First-principles data

Calculations on Cs2LiCrH6 (P-3m1) (spins ferromagnetic) with ωB97X yield a max. atomic spin moment ms of 2.944 μB.